DFT results

## rhombohedral Rb2LiVCl6 in R-3m, Cs(Rb) (site 1 of 2), 1/8 substitution
DFT (r2SCAN) results
a-axis length: 7.065 Å
unit-cell parameter c: 35.02 Å
mean distance between the dopant and its 12 nearest neighbours: 3.575 Å
volumetric strain based on volume per atom: 0.877 %

## MoNi2Al in P4/mmm
DFT (r2SCAN) results
a-axis length: 2.683 Å
unit-cell parameter c: 6.816 Å
D_calc: 8.134 g/cm³
average nearest-neighbour interatomic distance: 2.501 Å
closest atom–atom distance: 2.449 Å

## tetragonal FeGe2 in I4/mcm, Sb(Ge), 1/16 substitution
DFT (r2SCAN) results
a-axis length: 5.982 Å
unit-cell parameter c: 4.950 Å
mean distance between the dopant and its 15 nearest neighbours: 2.979 Å
volumetric strain based on volume per atom: 2.603 %

## orthorhombic InAsS3 in Pnma, Bi(As), 1/8 substitution
r²SCAN+D3(BJ) results
a-axis length: 9.447 Å
cell parameter along the b axis: 3.715 Å
unit-cell parameter c: 13.24 Å
mean distance between the dopant and its 3 nearest neighbours: 2.682 Å
volumetric strain based on volume per atom: 0.769 %

## TaFeSi in Pnma, Mo substituting for Ta, 1 in 8
DFT (r2SCAN) results
a-axis length: 6.129 Å
cell parameter along the b axis: 3.716 Å
unit-cell parameter c: 6.887 Å
mean distance between the dopant and its 16 nearest neighbours: 2.866 Å
volumetric strain based on volume per atom: -0.682 %

## tetragonal CaAgZnSi2 in I-4m2, Ni(Ag), 1/5 substitution
DFT (r2SCAN) results
a-axis length: 4.155 Å
unit-cell parameter c: 10.38 Å
mean distance between the dopant and its 4 nearest neighbours: 2.338 Å
volumetric strain based on volume per atom: -2.647 %

## monoclinic Sc6SiTe5 in C2/m
DFT (r2SCAN) results
a-axis length: 7.161 Å
cell parameter along the b axis: 12.40 Å
unit-cell parameter c: 7.152 Å
D_calc: 5.191 g/cm³
average nearest-neighbour interatomic distance: 2.755 Å
lattice parameter β (conventional cell): 109.5 °

## rhombohedral RbLuPo2 in R-3m
hybrid DFT (HSE06) results
a-axis length: 4.557 Å
unit-cell parameter c: 26.12 Å
D_calc: 7.192 g/cm³
average nearest-neighbour interatomic distance: 3.290 Å
average distance from Lu to its 6 nearest neighbors: 3.148 Å

## triclinic Sc6P3As2Sb in P-1, Sr(Sc) (next to 2 As, 3 P and 1 Sb), 1/18 substitution
DFT (r2SCAN) results
a-axis length: 3.877 Å
cell parameter along the b axis: 7.832 Å
unit-cell parameter c: 8.718 Å
mean distance between the dopant and its 6 nearest neighbours: 2.919 Å
volumetric strain based on volume per atom: 2.513 %

## SrS3 in Aea2
DFT (r2SCAN) results
a-axis length: 6.920 Å
cell parameter along the b axis: 8.127 Å
unit-cell parameter c: 7.163 Å

## MgIrZn2 in I-4m2, Au substituting for Mg, 1 in 9
DFT (r2SCAN) results
a-axis length: 3.768 Å
unit-cell parameter c: 8.156 Å
mean distance between the dopant and its 12 nearest neighbours: 2.755 Å
volumetric strain based on volume per atom: 0.326 %

## Mg2Zn3S5 in Imm2
hybrid DFT (HSE06) results
a-axis length: 3.898 Å
cell parameter along the b axis: 19.57 Å
unit-cell parameter c: 5.512 Å
D_calc: 3.199 g/cm³
average nearest-neighbour interatomic distance: 2.368 Å
closest atom–atom distance: 2.353 Å

## Ru5Sn7 in I4mm
DFT (r2SCAN) results
a-axis length: 8.597 Å
unit-cell parameter c: 6.356 Å

## tetragonal Ti4MoCu3 in P4/mmm
DFT (r2SCAN) results
a-axis length: 3.134 Å
unit-cell parameter c: 12.02 Å

## monoclinic Ga8PAs4Sb3 in Cm
hybrid DFT (HSE06) results
a-axis length: 26.97 Å
cell parameter along the b axis: 4.124 Å
unit-cell parameter c: 7.139 Å

## orthorhombic V3O7 in Pmmn
r²SCAN+D3(BJ) results
a-axis length: 5.374 Å
cell parameter along the b axis: 10.54 Å
unit-cell parameter c: 4.286 Å